1. hexagonal TiAs in P6_3/mmc: r2SCAN+rVV10 mass density 5.96 g/cm3, energy above the convex hull of competing phases -148 meV per atom, cohesive energy 5.07 eV atom⁻¹, DOS at the Fermi level 0.45 per eV per atom
2. monoclinic Cs8Hg7NiH8F48 in Cm: r²SCAN mass density 4.88 g/cm3, energy above the convex hull of competing phases 7 meV per atom, cohesive energy 2.78 eV atom⁻¹
3. orthorhombic LaMg4Ir in Pmma: r²SCAN mass density 5.08 g/cm3, energy above the convex hull of competing phases 9 meV per atom, cohesive energy 3.32 eV atom⁻¹, DOS at the Fermi level 0.50 per eV per atom
4. orthorhombic Ti5Nb2O14 in Cmmm: r²SCAN mass density 4.73 g/cm3, energy above the convex hull of competing phases 13 meV per atom, cohesive energy 6.79 eV atom⁻¹, DOS at the Fermi level 0.34 per eV per atom
5. orthorhombic VMo in Cmmm: r²SCAN mass density 8.47 g/cm3, energy above the convex hull of competing phases 27 meV per atom, cohesive energy 5.25 eV atom⁻¹, DOS at the Fermi level 0.82 per eV per atom
6. cubic CuGa5O8 in F-43m: r²SCAN mass density 6.22 g/cm3, energy above the convex hull of competing phases 82 meV per atom, cohesive energy 4.76 eV atom⁻¹
7. orthorhombic Mg2AgGa3 in Cmcm: r²SCAN mass density 5.57 g/cm3, energy above the convex hull of competing phases 70 meV per atom, cohesive energy 2.55 eV atom⁻¹, DOS at the Fermi level 0.29 per eV per atom
8. Mg16TeS15 in I-43m: r2SCANh mass density 2.23 g/cm3, energy above the convex hull of competing phases 42 meV per atom
9. beta-Sr2CrO4: r2SCAN+U mass density 4.70 g/cm3, energy above the convex hull of competing phases -13 meV per atom
10. Zr4BeN2 in Cmcm: r²SCAN mass density 6.37 g/cm3, energy above the convex hull of competing phases -14 meV per atom, cohesive energy 6.40 eV atom⁻¹, DOS at the Fermi level 0.34 per eV per atom
11. orthorhombic LaNiSn2 in Cmcm: r2SCAN+rVV10 mass density 7.77 g/cm3, energy above the convex hull of competing phases -25 meV per atom, cohesive energy 4.75 eV atom⁻¹, DOS at the Fermi level 0.47 per eV per atom
12. triclinic Y3CuO6 in P-1: r2SCAN+U mass density 5.50 g/cm3, energy above the convex hull of competing phases 34 meV per atom
13. Hg2Ni2OF6 in Fd-3m: r2SCAN+rVV10 mass density 7.88 g/cm3, energy above the convex hull of competing phases -45 meV per atom, cohesive energy 3.60 eV atom⁻¹
14. Ga5SnSb3Te in P1: r2SCAN+rVV10 mass density 5.53 g/cm3, energy above the convex hull of competing phases 20 meV per atom, cohesive energy 3.14 eV atom⁻¹
15. monoclinic PbNb2O6 in C2/c: r²SCAN mass density 6.83 g/cm3, energy above the convex hull of competing phases -16 meV per atom, cohesive energy 6.24 eV atom⁻¹; vs lab value: PbNb2O6 (phase not stated): density 6.6 g/cm³ (298 K)
16. ZrTe2 in P-3m1: vdW-DF3-opt2 mass density 6.49 g/cm3, energy above the convex hull of competing phases -50 meV per atom, DOS at the Fermi level 0.34 per eV per atom; vs lab value: density 6.38 g/cm³